CaCu2Sn2 (C2/m)
functional: r2SCAN
remark: without LO-TO splitting
highest Γ-point phonon frequency: 218 cm^-1

AuGaSe2 (I-42d), on the lattice of AgGaSe2
functional: PET-MAD-S 1.6 (machine-learned potential)
remark: without LO-TO splitting
highest Γ-point phonon frequency: 226 cm^-1

Ca2HfSnO6 (C2/m)
functional: r2SCAN
remark: without LO-TO splitting
highest Γ-point phonon frequency: 789 cm^-1

trigonal CsCdGaCl<sub>6</sub> (P312), lattice parameters set to CsPbGaCl<sub>6</sub> values
functional: r2SCAN
remark: without LO-TO splitting
highest Γ-point phonon frequency: 265 cm^-1

stibnite Sb<sub>2</sub>S<sub>3</sub>, ε<sub>biax</sub> = +4.5% in the (001) plane, all other strains zero
functional: r2SCAN+D3(BJ)
remark: without LO-TO splitting
highest Γ-point phonon frequency: 344 cm^-1

hexagonal LuHfN (P-6m2)
functional: HSE06
remark: without LO-TO splitting
highest Γ-point phonon frequency: 558 cm^-1

trigonal Cd<sub>9</sub>InSb<sub>2</sub> (P-3m1)
functional: MACE-MPA-0 (machine-learned potential)
remark: without LO-TO splitting
highest Γ-point phonon frequency: 126 cm^-1

Rb2SCl4IBr (I4mm)
functional: r2SCAN
remark: without LO-TO splitting
highest Γ-point phonon frequency: 327 cm^-1

tetragonal InAl<sub>2</sub> (I4/mmm)
functional: PET-OMat-S (machine-learned potential)
remark: without LO-TO splitting
highest Γ-point phonon frequency: 247 cm^-1

triclinic As<sub>4</sub>O<sub>7</sub> (P-1)
functional: PBEsol
remark: without LO-TO splitting
highest Γ-point phonon frequency: 792 cm^-1

monoclinic Ca<sub>4</sub>YScSe<sub>6</sub> (C2/m)
functional: PBEsol
remark: without LO-TO splitting
highest Γ-point phonon frequency: 234 cm^-1

tetragonal Ag<sub>3</sub>Pt<sub>4</sub>Zn (I4/mmm)
functional: r2SCAN
remark: without LO-TO splitting
highest Γ-point phonon frequency: 201 cm^-1

tetragonal LaRu<sub>2</sub>GeP (I4mm)
functional: r2SCAN
remark: without LO-TO splitting
highest Γ-point phonon frequency: 357 cm^-1

tetragonal MoAl (P4/mmm)
functional: EAM (force field)
remark: without LO-TO splitting
highest Γ-point phonon frequency: 281 cm^-1

Ag2HgCl2Br2 (C2)
functional: PET-OMAD-S+D3(BJ) (machine-learned potential)
remark: without LO-TO splitting
highest Γ-point phonon frequency: 235 cm^-1

VGa (Cmcm), +1.5% biaxial strain in the (001) plane, other dimensions held
functional: HSE06
remark: without LO-TO splitting
highest Γ-point phonon frequency: 314 cm^-1

Al5AsSb4 (R3m), +2% uniaxial strain along [1-100]
functional: r2SCAN
remark: without LO-TO splitting
highest Γ-point phonon frequency: 357 cm^-1

Nb2Ru2CN (Imm2)
functional: PBEsol
remark: without LO-TO splitting
highest Γ-point phonon frequency: 680 cm^-1

Zn2TeSe (Cm), +2.4% biaxial strain in the (001) plane
functional: PBEsol
remark: without LO-TO splitting
highest Γ-point phonon frequency: 233 cm^-1

tetragonal Au<sub>3</sub>AsTe<sub>4</sub> (I-42m), lattice parameters set to Cu<sub>3</sub>AsTe<sub>4</sub> values
functional: r2SCAN
remark: without LO-TO splitting
highest Γ-point phonon frequency: 226 cm^-1

hexagonal LaAuAs (P6<sub>3</sub>/mmc), lattice parameters set to LaPdAs values
functional: r2SCAN
remark: without LO-TO splitting
highest Γ-point phonon frequency: 198 cm^-1

tetragonal La<sub>2</sub>CdCu (P4/mmm)
functional: LDA
remark: without LO-TO splitting
highest Γ-point phonon frequency: 114 cm^-1

rhombohedral MgCd<sub>2</sub>Hg<sub>2</sub>Te<sub>5</sub> (R3m), biaxial ε<sub>∥</sub> = +2%, (0001) plane
functional: r2SCAN
remark: without LO-TO splitting
highest Γ-point phonon frequency: 252 cm^-1

MgGaPO (Pca21)
functional: MACE-MPA-0 (machine-learned potential)
remark: without LO-TO splitting
highest Γ-point phonon frequency: 397 cm^-1

rhombohedral Ca<sub>2</sub>BiBr (R-3m), uniaxial strain ε = +2% along [0001]
functional: SOGGA11
remark: without LO-TO splitting
highest Γ-point phonon frequency: 189 cm^-1

hexagonal close-packed Al
functional: r2SCAN
remark: without LO-TO splitting
highest Γ-point phonon frequency: 338 cm^-1

monoclinic MgZn<sub>3</sub>S<sub>2</sub>Te<sub>2</sub> (C2)
functional: r2SCAN
remark: without LO-TO splitting
highest Γ-point phonon frequency: 349 cm^-1

hexagonal Ni<sub>3</sub>Au<sub>2</sub>Bi (P-6m2)
functional: SevenNet-0 (machine-learned potential)
remark: without LO-TO splitting
highest Γ-point phonon frequency: 227 cm^-1

rhombohedral Sc<sub>3</sub>Bi<sub>2</sub>AgSe<sub>8</sub> (R3m)
functional: PBEsol
remark: without LO-TO splitting
highest Γ-point phonon frequency: 281 cm^-1

rhombohedral BaTiP<sub>2</sub> (R-3m)
functional: PBEsol
remark: without LO-TO splitting
highest Γ-point phonon frequency: 305 cm^-1

cubic Mn<sub>3</sub>Pb (Pm-3m)
functional: HSE06
remark: not the ground state; without LO-TO splitting
highest Γ-point phonon frequency: 172 cm^-1

Bi2S2Te (C2/m), -0.75% uniaxial strain along [100]
functional: rVV10
remark: doubtful: it relaxed to a cell whose proportions differ from the given one's by over 8%; without LO-TO splitting
highest Γ-point phonon frequency: 227 cm^-1